With PBE0-D3(BJ)/SMD//B3LYP-D4, we obtain for the aqueous cleavage of the Si-O bond of Si(CF3)(OH)2-OSiH3 (a cluster model of a low-k film or a silane's monolayer) by H3PO4 (3 further explicit waters, etchant at 1 mol/L, associative path) (remark: this method missed its lab check) a Gibbs free energy of association of the separated reactants into the reactant complex at 25 °C of 14.2 kJ/mol, a relative Gibbs energy of TS1 (Si-O formation, 25 °C, separated reactants taken as zero) of 31.4 kJ/mol, a free-energy difference at 25 °C (first intermediate, an adduct, minus separated reactants) of 24.9 kJ/mol, a relative free energy at 25 °C of the adduct formed as the second intermediate, with the sum of the isolated reactants set to zero of 39.0 kJ/mol, a Gibbs free energy of TS3 (Si-O bond cleavage) relative to the separated reactants at 25 °C of 50.7 kJ/mol and a ΔGPC relative to isolated reactants (T = 25 °C) of 18.6 kJ/mol. With ωB97M-V/SMD//B3LYP-D4, we obtain for NH₃-assisted hydrolysis of the Ge–Ge bond in the germanium cluster model Ge(GeH₃)₂(OH)-GeH₃ in aqueous solution (extra explicit waters: 3, etchant: 1 M, mechanism: associative) (remark: this method missed its lab check) a Gibbs free energy of association of the separated reactants into the reactant complex at 25 °C of 18.7 kJ/mol, a free-energy difference at 25 °C (first intermediate, an adduct, minus separated reactants) of 65.4 kJ/mol, a ΔG(TS2, Ge–Ge cleavage) vs. separated reactants at 25 °C of 103.3 kJ/mol, a relative Gibbs energy ΔG of INT2 (bond cleaved, incoming group bound to the central atom, 25 °C, separated reactants as zero) of 92.0 kJ/mol, a free energy of the third activated complex (H transfer) relative to the sum of the individual reactant free energies at 25 °C of 118.0 kJ/mol and a ΔGPC relative to isolated reactants (T = 25 °C) of 17.2 kJ/mol. Calculations on rupture of the silicon–oxygen bond of the low-k organosilicate model compound Si(CH₃)(OH)₂-OSiH₃ by the OH⁻ anion in an aqueous medium (no added explicit water, 1 mol L⁻¹ etchant, associative reaction path) with DLPNO-CCSD(T)/CBS//B3LYP-D4 plus ωB97M-V/SMD solvation (remark: this method missed its lab check; with so few waters the separated reactants lie too high, so the etchant seems too reactive) yield a Gibbs free energy of association of the separated reactants into the reactant complex at 25 °C of -47.8 kJ/mol, a relative Gibbs energy of TS1 (Si-O formation, 25 °C, separated reactants taken as zero) of 12.3 kJ/mol, a free energy of the adduct intermediate relative to the isolated reactants at 25 °C of -19.9 kJ/mol, a free energy of the second transition state (Si–O bond breaking) relative to the isolated reactants at 25 °C of -7.9 kJ/mol and a ΔGPC relative to isolated reactants (T = 25 °C) of -43.3 kJ/mol. Calculations on the aqueous cleavage of the Si-H bond of Si(SiH3)F2-H (a cluster model of silicon) by water (helped by NH3) (3 further explicit waters, etchant at 1 mol/L, associative path) with ωB97M-V/C-PCM//B3LYP-D4 (remark: this method missed its lab check) yield a Gibbs free energy of association of the separated reactants into the reactant complex at 25 °C of 27.6 kJ/mol, a free energy of TS1 with respect to the isolated reactants at 25 °C (Si–O formation with 2 H transfers) of 29.8 kJ/mol, a free energy of the adduct intermediate relative to the isolated reactants at 25 °C of -14.8 kJ/mol, a ΔG(TS2, Si–H cleavage + H transfer) vs. separated reactants at 25 °C of 42.4 kJ/mol and a ΔGPC relative to isolated reactants (T = 25 °C) of -94.7 kJ/mol.